{"formula": "tetragonal Er1 Ge2 Mn2(100) slab", "sg": "I4/mmm, no. 139", "case": "t_film = 5.8 Å", "xc": "DFT (PBEsol)", "density of states within about 0.2 eV of the Fermi level [states/eV per atom]": 2.005, "spin polarisation near the Fermi level [%]": -75.26, "largest spin moment on one atom [μB]": 2.645}
{"formula": "tetragonal As2 Bi1 K4 Mg4 Sb1", "sg": "I4mm, no. 107", "xc": "hybrid DFT (HSE06)", "volume [Å³/atom]": 29.9}
{"formula": "monoclinic Se4 Ti1 Zr1", "sg": "P2/m, no. 10", "case": "Rh_Ti center, 12.5% Rh doping", "xc": "r2SCAN+D3(BJ)", "density of states within about 0.4 eV of the Fermi level [states/eV per atom]": 0.173}
{"formula": "monoclinic Cd1 Na1 S3 Sb1", "sg": "C2/c, no. 15", "case": "Vac_S^{0} center (4-fold site), 24 atoms per supercell, pure elements as reference", "xc": "AM05", "remark": "doubtful: it includes the strain energy of another functional's geometry", "formation energy [eV]": 1.88}
{"formula": "IrRh6Zn", "sg": "P4/mmm", "case": "Ru substituting for Rh (next to 4 Ir and 8 Rh), 1 in 24", "xc": "DFT (r2SCAN)", "lattice constant a [Å]": 3.801, "lattice constant c [Å]": 7.613, "mean distance from the doped site to its 12 nearest neighbours [Å]": 2.668, "change in volume per atom [%]": 0.000}
{"formula": "monoclinic Cs4 Pd2 Se3 Te1", "sg": "Pm, no. 6", "xc": "r2SCAN+D3(BJ)", "electron effective mass [m_e]": 1.31}
{"formula": "TaVSi2As2", "sg": "P4mm", "case": "neutral Ta-on-As antisite (next to 4 As, 4 Ta and 1 V), 24-atom cell, from the pure elements", "xc": "DFT (r2SCAN)", "formation energy [eV]": 3.02}
{"formula": "tetragonal Ga1 Mn1 Ni6", "sg": "P4/mmm, no. 123", "xc": "DFT (PBEsol)", "lattice constant a [Å]": 3.524, "lattice constant c [Å]": 6.990}
{"formula": "tetragonal Ca1 Ir4 Si2(001) slab", "sg": "P42/mnm, no. 136", "case": "t_film = 5.7 Å", "xc": "DFT (PBEsol)", "surface energy [J/m2]": 2.36}
{"formula": "tetragonal Hf1 Mn2 Nb1(110) slab", "sg": "P4/mmm, no. 123", "case": "t_film = 6.5 Å", "xc": "DFT (PBEsol)", "density of states within about 0.2 eV of the Fermi level [states/eV per atom]": 1.089, "spin polarisation near the Fermi level [%]": -44.27, "largest spin moment on one atom [μB]": 1.946}
{"formula": "cubic Ca1 Ir1 Y1(110) slab", "sg": "F-43m, no. 216", "case": "t_film = 16.6 Å", "xc": "DFT (r2SCAN)", "electron affinity [eV]": 2.96}
{"formula": "FeCo2Ga", "sg": "Fm-3m", "case": "Si substituting for Co, 1 in 16", "xc": "BEEF-vdW", "remark": "doubtful: it includes the strain energy of another functional's geometry", "substitution energy [eV]": 1.07}
{"formula": "trigonal Co2 F6 Pb1", "sg": "P-31m, no. 162", "xc": "PBEsol+DMFT", "largest lasting moment of a d shell in the paramagnet [μB]": 2.923, "largest instantaneous moment of a d shell [μB]": 2.936}
{"formula": "tetragonal Ni4 Ta3(100) slab", "sg": "I4/mmm, no. 139", "case": "t_film = 6.3 Å", "xc": "hybrid DFT (HSE06)", "density of states within about 0.2 eV of the Fermi level [states/eV per atom]": 0.605}
{"formula": "monoclinic As3 Mo2(100) slab", "sg": "P21/m, no. 11", "case": "t_film = 12.0 Å", "xc": "DFT (r2SCAN)", "surface energy [J/m2]": 0.93}
{"formula": "Nb2O3", "sg": "C2/c", "case": "Ta substituting for Nb, 25% Ta", "xc": "hybrid DFT (HSE06)", "density of states within about 0.4 eV of the Fermi level [states/eV per atom]": 0.143}
{"formula": "monoclinic F5 H4 K1", "sg": "C2/c, no. 15", "case": "Tl_K center, site fraction 1/4", "xc": "hybrid DFT (HSE06)", "theoretical widest gap near the Fermi level [eV]": 7.507, "theoretical gap between filled and empty levels [eV]": 7.507}
{"formula": "V2TiMoO8", "sg": "Immm", "case": "(001) surface, 9.8 Å film", "xc": "hybrid DFT (HSE06)", "ionization potential [eV]": 5.46}
{"formula": "Mg5PbNb2Ir8", "sg": "Fmm2", "case": "close pair", "xc": "DFT-LDA", "remark": "doubtful: the average over energy may be far from the value at the Fermi level itself, and can even change the other way", "density of states within about 0.4 eV of the Fermi level [states/eV per atom]": 0.398}
{"formula": "LaCuS2", "sg": "R-3m", "xc": "DFT (r2SCAN)", "onset of strong absorption (10 per μm) [eV]": 2.829, "reflectance at 589 nm [%]": 18.68, "refractive index at 589 nm": 2.523, "extinction coefficient at 589 nm": 0.000, "refractive index at 193 nm": 2.070, "extinction coefficient at 193 nm": 1.492}
{"formula": "FrYO2", "sg": "P63/mmc", "case": "neutral O interstitial, 32-atom cell, from the pure elements", "xc": "hybrid DFT (HSE06)", "remark": "doubtful: it includes the strain energy of another functional's geometry", "formation energy [eV]": 2.70}
{"formula": "Pt3RhNi2Al6", "sg": "I4mm", "xc": "DFT (r2SCAN)", "remark": "doubtful: the cell and its end members may not have kept one structure", "energy of mixing from Rh2NiAl3 and Pt2NiAl3 in the P4/mmm structure [meV/atom]": -4.224}
{"formula": "orthorhombic Al1 In4 P4 Sb1(100) slab", "sg": "Imm2, no. 44", "case": "t_film = 8.4 Å", "xc": "DFT (r2SCAN)", "surface energy [J/m2]": 0.65}
{"formula": "FrRuF6", "sg": "R-3m", "case": "(11-20) surface, 4.1 Å film", "xc": "r2SCAN+SOC", "largest spin moment on one atom [μB]": 2.178, "largest orbital moment on one atom, in size [μB]": 0.033}
{"formula": "monoclinic Ca3 Rh1 Sn3(110) slab", "sg": "C2/m, no. 12", "case": "t_film = 8.4 Å", "xc": "vdW-DF3-opt1", "work function [eV]": 2.73}
{"formula": "cubic Rh1 Sn1 Zn1(110) slab", "sg": "F-43m, no. 216", "case": "t_film = 10.7 Å", "xc": "DFT-LDA", "remark": "doubtful", "density of states within about 0.2 eV of the Fermi level [states/eV per atom]": 0.517}
{"formula": "tetragonal Fe1 Mn1 Ni6", "sg": "P4/mmm, no. 123", "case": "Vac_Ni^{0} center (next to 4 Fe and 8 Ni), supercell size: 32 atoms", "xc": "DFT (PBEsol)", "density of states within about 0.4 eV of the Fermi level [states/eV per atom]": 0.907, "spin polarisation near the Fermi level [%]": -12.89, "net spin moment of the cell [μB]": 38.2, "largest spin moment on one atom [μB]": 3.210}
{"formula": "monoclinic Pt7 Ru5", "sg": "Cm, no. 8", "case": "Vac_Pt^{0} center (site 4 of 7), supercell size: 36 atoms", "xc": "r2SCAN+SOC", "density of states within about 0.4 eV of the Fermi level [states/eV per atom]": 1.005}
{"formula": "A15 Nb3Pt", "sg": "Pm-3n, no. 223", "xc": "DFT (PBEsol)", "remark": "doubtful", "density of states within about 0.4 eV of the Fermi level [states/eV per atom]": 1.086}
{"formula": "monoclinic Au1 In1 Ni1 Sn1(010) slab", "sg": "C2/m, no. 12", "case": "t_film = 8.3 Å", "xc": "r2SCAN+rVV10", "surface energy [J/m2]": 1.26}
{"formula": "tetragonal Ta3 W2", "sg": "I4/mmm, no. 139", "case": "Re_W center, site fraction 1/10", "xc": "PET-MAD-S 1.6 (machine-learned potential)", "substitution energy [eV]": -0.75}
{"formula": "hexagonal N1 Pd1 Ti2(11-20) slab", "sg": "P63/mmc, no. 194", "case": "t_film = 5.9 Å", "xc": "DFT (r2SCAN)", "density of states within about 0.2 eV of the Fermi level [states/eV per atom]": 0.927}